First-principles data

- Ti4Rh5Ni [#123], on the lattice of Ti4Co5Ni: PBE electronic density of states near the Fermi level (within about 0.2 eV) 0.868 states/eV per atom